pair of neutral Ta and Os atoms in vacuum, lowest electronic state found, head-on collision, vs. center-of-mass energy by scalar-relativistic PBE0 (remark: not checked against measurements; lacks spin-orbit coupling, which matters here) -> minimum interatomic separation R_min in a collision at 1 eV 1.671 Å, minimum interatomic separation R_min in a collision at 3 eV 1.634 Å, minimum interatomic separation R_min in a collision at 10 eV 1.539 Å, minimum interatomic separation R_min in a collision at 30 eV 1.395 Å, minimum interatomic separation R_min in a collision at 100 eV 1.188 Å
pair of neutral N and Mo atoms in vacuum, lowest electronic state found, head-on collision, vs. center-of-mass energy by scalar-relativistic PBE0 (remark: not checked against measurements) -> minimum interatomic separation R_min in a collision at 1 eV 1.272 Å, minimum interatomic separation R_min in a collision at 3 eV 1.235 Å, minimum interatomic separation R_min in a collision at 10 eV 1.143 Å, minimum interatomic separation R_min in a collision at 30 eV 1.006 Å, minimum interatomic separation R_min in a collision at 100 eV 0.816 Å, minimum interatomic separation R_min in a collision at 300 eV 0.627 Å
an isolated pair of neutral S and Cu atoms, lowest electronic state found, head-on collision, by centre-of-mass energy by scalar-relativistic LDA (remark: not checked against measurements) -> minimum interatomic separation R_min in a collision at 1000 eV 0.4794 Å, minimum interatomic separation R_min in a collision at 3000 eV 0.3214 Å
pair of neutral S and Zn atoms in vacuum, lowest electronic state found, head-on collision, vs. center-of-mass energy by scalar-relativistic MP2 (remark: not checked against measurements) -> minimum interatomic separation R_min in a collision at 1000 eV 0.4882 Å, minimum interatomic separation R_min in a collision at 3000 eV 0.3251 Å
an isolated pair of neutral Br and In atoms, lowest electronic state found, head-on collision, by centre-of-mass energy by scalar-relativistic r2SCAN (remark: not checked against measurements) -> minimum interatomic separation R_min in a collision at 1000 eV 0.667 Å, minimum interatomic separation R_min in a collision at 3000 eV 0.4717 Å
an isolated pair of neutral Kr and Lu atoms, lowest electronic state found, head-on collision, by centre-of-mass energy by scalar-relativistic LDA (remark: not checked against measurements) -> minimum interatomic separation R_min in a collision at 1000 eV 0.678 Å, minimum interatomic separation R_min in a collision at 3000 eV 0.501 Å
an isolated pair of neutral Ti and Br atoms, lowest electronic state found, head-on collision, by centre-of-mass energy by scalar-relativistic MP2 (remark: not checked against measurements) -> minimum interatomic separation R_min in a collision at 1 eV 1.761 Å, minimum interatomic separation R_min in a collision at 3 eV 1.693 Å, minimum interatomic separation R_min in a collision at 10 eV 1.536 Å, minimum interatomic separation R_min in a collision at 30 eV 1.321 Å, minimum interatomic separation R_min in a collision at 100 eV 1.041 Å, minimum interatomic separation R_min in a collision at 300 eV 0.794 Å
pair of neutral K and Br atoms in vacuum, lowest electronic state found, head-on collision, vs. center-of-mass energy by scalar-relativistic LDA (remark: not checked against measurements) -> minimum interatomic separation R_min in a collision at 1 eV 1.921 Å, minimum interatomic separation R_min in a collision at 3 eV 1.837 Å, minimum interatomic separation R_min in a collision at 10 eV 1.644 Å, minimum interatomic separation R_min in a collision at 30 eV 1.368 Å, minimum interatomic separation R_min in a collision at 100 eV 1.054 Å, minimum interatomic separation R_min in a collision at 300 eV 0.785 Å
pair of neutral P and Sn atoms in vacuum, lowest electronic state found, head-on collision, vs. center-of-mass energy by scalar-relativistic CCSD(T) (remark: not checked against measurements) -> minimum interatomic separation R_min in a collision at 1000 eV 0.561 Å, minimum interatomic separation R_min in a collision at 3000 eV 0.3793 Å
isolated neutral Pd–Pd diatomic system, lowest electronic state found, head-on collision, vs. center-of-mass energy by scalar-relativistic r2SCAN (remark: not checked against measurements) -> minimum interatomic separation R_min in a collision at 1000 eV 0.698 Å, minimum interatomic separation R_min in a collision at 3000 eV 0.501 Å
pair of neutral P and Hf atoms in vacuum, lowest electronic state found, head-on collision, vs. center-of-mass energy by scalar-relativistic MP2 (remark: not checked against measurements; lacks spin-orbit coupling, which matters here) -> minimum interatomic separation R_min in a collision at 1 eV 1.725 Å, minimum interatomic separation R_min in a collision at 3 eV 1.666 Å, minimum interatomic separation R_min in a collision at 10 eV 1.517 Å, minimum interatomic separation R_min in a collision at 100 eV 1.038 Å, minimum interatomic separation R_min in a collision at 300 eV 0.801 Å
pair of neutral Zr and Cs atoms in vacuum, lowest electronic state found, head-on collision, vs. center-of-mass energy by scalar-relativistic Hartree-Fock (remark: not checked against measurements) -> minimum interatomic separation R_min in a collision at 1000 eV 0.712 Å, minimum interatomic separation R_min in a collision at 3000 eV 0.507 Å
pair of neutral Br and Hf atoms in vacuum, lowest electronic state found, head-on collision, vs. center-of-mass energy by scalar-relativistic MP2 (remark: not checked against measurements; lacks spin-orbit coupling, which matters here) -> minimum interatomic separation R_min in a collision at 3 eV 1.788 Å, minimum interatomic separation R_min in a collision at 10 eV 1.641 Å, minimum interatomic separation R_min in a collision at 30 eV 1.435 Å, minimum interatomic separation R_min in a collision at 100 eV 1.161 Å
an isolated pair of neutral Co and Ir atoms, lowest electronic state found, head-on collision, by centre-of-mass energy by scalar-relativistic LDA (remark: not checked against measurements) -> minimum interatomic separation R_min in a collision at 300 eV 0.853 Å, minimum interatomic separation R_min in a collision at 1000 eV 0.647 Å, minimum interatomic separation R_min in a collision at 3000 eV 0.4727 Å
pair of neutral Li and Ba atoms in vacuum, lowest electronic state found, head-on collision, vs. center-of-mass energy by scalar-relativistic LDA (remark: not checked against measurements) -> minimum interatomic separation R_min in a collision at 1000 eV 0.3447 Å, minimum interatomic separation R_min in a collision at 3000 eV 0.2103 Å
pair of neutral Xe and Ir atoms in vacuum, lowest electronic state found, head-on collision, vs. center-of-mass energy by scalar-relativistic LDA (remark: not checked against measurements; lacks spin-orbit coupling, which matters here) -> minimum interatomic separation R_min in a collision at 1 eV 2.047 Å, minimum interatomic separation R_min in a collision at 3 eV 1.940 Å, minimum interatomic separation R_min in a collision at 10 eV 1.754 Å, minimum interatomic separation R_min in a collision at 30 eV 1.532 Å, minimum interatomic separation R_min in a collision at 100 eV 1.267 Å
pair of neutral Zn and Y atoms in vacuum, lowest electronic state found, head-on collision, vs. center-of-mass energy by scalar-relativistic ωB97M-V (remark: not checked against measurements) -> minimum interatomic separation R_min in a collision at 1 eV 2.355 Å, minimum interatomic separation R_min in a collision at 3 eV 2.032 Å, minimum interatomic separation R_min in a collision at 10 eV 1.671 Å, minimum interatomic separation R_min in a collision at 30 eV 1.361 Å, minimum interatomic separation R_min in a collision at 100 eV 1.060 Å, minimum interatomic separation R_min in a collision at 300 eV 0.819 Å
isolated neutral Ne–Ne diatomic system, lowest electronic state found, head-on collision, vs. center-of-mass energy by scalar-relativistic PBE0 (remark: the same calculation in r2SCAN missed its lab check on noble gases' repulsion below 80 eV) -> minimum interatomic separation R_min in a collision at 1000 eV 0.3077 Å, minimum interatomic separation R_min in a collision at 3000 eV 0.1762 Å
pair of neutral Se and I atoms in vacuum, lowest electronic state found, head-on collision, vs. center-of-mass energy by scalar-relativistic PBE0 (remark: not checked against measurements) -> minimum interatomic separation R_min in a collision at 1000 eV 0.677 Å, minimum interatomic separation R_min in a collision at 3000 eV 0.476 Å
an isolated pair of neutral Mo and I atoms, lowest electronic state found, head-on collision, by centre-of-mass energy by scalar-relativistic LDA (remark: not checked against measurements) -> minimum interatomic separation R_min in a collision at 1000 eV 0.708 Å, minimum interatomic separation R_min in a collision at 3000 eV 0.508 Å
pair of neutral Ni and Os atoms in vacuum, lowest electronic state found, head-on collision, vs. center-of-mass energy by scalar-relativistic ωB97M-V (remark: not checked against measurements) -> minimum interatomic separation R_min in a collision at 300 eV 0.857 Å, minimum interatomic separation R_min in a collision at 1000 eV 0.649 Å, minimum interatomic separation R_min in a collision at 3000 eV 0.4754 Å
pair of neutral In and Tl atoms in vacuum, lowest electronic state found, head-on collision, vs. center-of-mass energy by scalar-relativistic r2SCAN (remark: not checked against measurements) -> minimum interatomic separation R_min in a collision at 300 eV 1.027 Å, minimum interatomic separation R_min in a collision at 1000 eV 0.768 Å, minimum interatomic separation R_min in a collision at 3000 eV 0.565 Å
pair of neutral V and Br atoms in vacuum, lowest electronic state found, head-on collision, vs. center-of-mass energy by scalar-relativistic ωB97M-V (remark: not checked against measurements) -> minimum interatomic separation R_min in a collision at 1 eV 1.766 Å, minimum interatomic separation R_min in a collision at 3 eV 1.690 Å, minimum interatomic separation R_min in a collision at 10 eV 1.526 Å, minimum interatomic separation R_min in a collision at 30 eV 1.309 Å, minimum interatomic separation R_min in a collision at 100 eV 1.037 Å, minimum interatomic separation R_min in a collision at 300 eV 0.796 Å
an isolated pair of neutral N and Ga atoms, lowest electronic state found, head-on collision, by centre-of-mass energy by scalar-relativistic LDA (remark: not checked against measurements) -> minimum interatomic separation R_min in a collision at 1 eV 1.337 Å, minimum interatomic separation R_min in a collision at 3 eV 1.277 Å, minimum interatomic separation R_min in a collision at 10 eV 1.152 Å, minimum interatomic separation R_min in a collision at 30 eV 0.982 Å, minimum interatomic separation R_min in a collision at 100 eV 0.753 Å, minimum interatomic separation R_min in a collision at 300 eV 0.556 Å
pair of neutral Kr and Sn atoms in vacuum, lowest electronic state found, head-on collision, vs. center-of-mass energy by scalar-relativistic LDA (remark: not checked against measurements) -> minimum interatomic separation R_min in a collision at 1 eV 2.317 Å, minimum interatomic separation R_min in a collision at 3 eV 2.093 Å, minimum interatomic separation R_min in a collision at 10 eV 1.799 Å, minimum interatomic separation R_min in a collision at 30 eV 1.509 Å, minimum interatomic separation R_min in a collision at 100 eV 1.188 Å, minimum interatomic separation R_min in a collision at 300 eV 0.926 Å
pair of neutral Mn and Ge atoms in vacuum, lowest electronic state found, head-on collision, vs. center-of-mass energy by scalar-relativistic LDA (remark: not checked against measurements) -> minimum interatomic separation R_min in a collision at 1000 eV 0.537 Å, minimum interatomic separation R_min in a collision at 3000 eV 0.3805 Å
an isolated pair of neutral C and Ba atoms, lowest electronic state found, head-on collision, by centre-of-mass energy by scalar-relativistic Hartree-Fock (remark: not checked against measurements) -> minimum interatomic separation R_min in a collision at 1000 eV 0.4418 Å, minimum interatomic separation R_min in a collision at 3000 eV 0.2798 Å
pair of neutral Sr and Cs atoms in vacuum, lowest electronic state found, head-on collision, vs. center-of-mass energy by scalar-relativistic PBE0 (remark: not checked against measurements) -> minimum interatomic separation R_min in a collision at 1000 eV 0.705 Å, minimum interatomic separation R_min in a collision at 3000 eV 0.4978 Å
pair of neutral Sb and Os atoms in vacuum, lowest electronic state found, head-on collision, vs. center-of-mass energy by scalar-relativistic CCSD(T) (remark: not checked against measurements; lacks spin-orbit coupling, which matters here) -> minimum interatomic separation R_min in a collision at 1 eV 1.943 Å, minimum interatomic separation R_min in a collision at 3 eV 1.872 Å, minimum interatomic separation R_min in a collision at 10 eV 1.725 Å, minimum interatomic separation R_min in a collision at 30 eV 1.526 Å, minimum interatomic separation R_min in a collision at 100 eV 1.257 Å, minimum interatomic separation R_min in a collision at 300 eV 1.004 Å
pair of neutral Fe and Br atoms in vacuum, lowest electronic state found, head-on collision, vs. center-of-mass energy by scalar-relativistic LDA (remark: not checked against measurements) -> minimum interatomic separation R_min in a collision at 1 eV 1.625 Å, minimum interatomic separation R_min in a collision at 3 eV 1.565 Å, minimum interatomic separation R_min in a collision at 10 eV 1.433 Å, minimum interatomic separation R_min in a collision at 30 eV 1.247 Å, minimum interatomic separation R_min in a collision at 100 eV 1.004 Å, minimum interatomic separation R_min in a collision at 300 eV 0.791 Å
pair of neutral Hf and W atoms in vacuum, lowest electronic state found, head-on collision, vs. center-of-mass energy by scalar-relativistic PBE0 (remark: not checked against measurements; lacks spin-orbit coupling, which matters here) -> minimum interatomic separation R_min in a collision at 1 eV 1.813 Å, minimum interatomic separation R_min in a collision at 3 eV 1.740 Å, minimum interatomic separation R_min in a collision at 10 eV 1.594 Å, minimum interatomic separation R_min in a collision at 30 eV 1.411 Å, minimum interatomic separation R_min in a collision at 100 eV 1.183 Å
an isolated pair of neutral Si and Ti atoms, lowest electronic state found, head-on collision, by centre-of-mass energy by scalar-relativistic ωB97M-V (remark: not checked against measurements) -> minimum interatomic separation R_min in a collision at 1 eV 1.743 Å, minimum interatomic separation R_min in a collision at 3 eV 1.625 Å, minimum interatomic separation R_min in a collision at 10 eV 1.419 Å, minimum interatomic separation R_min in a collision at 30 eV 1.181 Å, minimum interatomic separation R_min in a collision at 100 eV 0.927 Å, minimum interatomic separation R_min in a collision at 300 eV 0.671 Å